We ran LDA on V2Fe2PtNi3 [I4mm] and found that its DOS near E_F (about ±0.2 eV) is 0.893 states/eV per atom, its spin polarisation near the Fermi level is -2.24 % and its largest single-site spin moment (m_max) is 2.342 μ_B.
We ran HSE06 on CrMo2C2 [R-3m] and found that its calculated E_g is 0.00 eV.